First-principles data

LaTi3O6 (C2/c) by r2SCAN+U → net magnetic moment 0.00 μB/atom